Calculated properties

Y4CNS2 (space group P-3m1); r2SCAN; bare Drude plasma energy: 3.10 eV; minimum Drude plasma frequency over polarization directions: 1.09 eV; lowest plasmon excitation energy: 1.19 eV; interband absorption onset energy: 0.54 eV; width of the transparency window above the plasmon: 0.10 eV; percentage of solar radiation absorbed by an opaque slab: 67 %
BaTeSe3 (space group Pnma); r2SCAN+rVV10; second-order elastic constant C11: 39.9 GPa; second-order elastic constant C12: 12.0 GPa; second-order elastic constant C13: 22.3 GPa; second-order elastic constant C22: 67.1 GPa; second-order elastic constant C23: 19.8 GPa; second-order elastic constant C33: 49.7 GPa
digallium pentatelluride (space group Cc); r2SCAN+rVV10; second-order elastic constant C44: 11.4 GPa; second-order elastic constant C55: 7.0 GPa; second-order elastic constant C66: 18.0 GPa; second-order elastic constant C15: -0.1 GPa; second-order elastic constant C25: 0.0 GPa; second-order elastic constant C35: 0.1 GPa
Ti2Rh5Pt (space group Pbam); r2SCAN; Drude plasma energy ħΩ_p: 5.37 eV; r.m.s. Fermi speed: 5.08 ×10⁵ m/s; figure of merit ρ_0λ: 9.23 ×10⁻¹⁶ Ω m²; minimum plasma frequency: 5.10 eV; maximum Drude plasma frequency: 5.55 eV; resistivity scaling figure of merit ρλ for the best axis: 8.78 ×10⁻¹⁶ Ω m²